First-principles data

formula  symmetry  system  functional  remark  near-Fermi-level density of states (DOS, window half-width ≈ 0.2 eV) [states/eV per atom]
dihafnium sulfide(10-11) surface  P63/mmc, #194  8.4 Å film  r2SCAN  -  0.693
Hf8C2N3(110) surface  C2/m, #12  11.0 Å film  r2SCAN  -  0.593
Pt2Cu  -  (001) film, about 11 Å thick  HSE06  -  0.828
Cu2Al3(11-20) surface  P-3m1, #164  6.1 Å film  HSE06  doubtful  0.199